Formula; Space group; Theory; Bulk modulus [GPa]
Ge1 N2 Zn1; Pca21; r2SCAN; 187
As1 Mo3; P4/nmm; r2SCAN; 173
CsRh3O6; C2/m; r2SCAN; 109
Fe1 In1 O8 V2; Pnnm; r²SCAN+U; 95
As1 In1 Rb1; P21/c; r²SCAN+rVV10; 24
inverse spinel Mg2SnO4; Imma; r2SCAN; 147
Ti15Mo5N19; P4/m; r2SCAN; 302
LiTiW3Si8N16; P63/mmc; r2SCAN; 116
Cs4 Mo4 O32 S7 Te1; P3; r²SCAN+U; 26
AlSF; P-6m2; r2SCAN; 101
Al1 B3 Co10; Fm-3m; r2SCAN; 223
As2 Cd3 S2 Si1; P-4m2; r2SCAN; 62
Pt1 Sn4; P3121; r2SCAN; 73
La4 Po1 Te5; Pmc21; r²SCAN+rVV10; 50
KLaCu2Sb2S6; Pmn21; r²SCAN+rVV10; 36
In1 La1 S3 Se1 Sr1; Pnma; r²SCAN+rVV10; 64